{"compound": "NiCu3V4", "space_group": "Fmm2, #42", "method": "SevenNet-l3i5 (machine-learned potential)", "volume [Å³ per atom]": 12.2}
{"compound": "TaCs2I6", "space_group": "Fm-3m, #225", "method": "LDA", "volume [Å³ per atom]": 37.7}